First-principles data

When LaCoO2S in Pmm2 is calculated with GGA-PBE, the net spin moment is 0.10 μ_B/atom.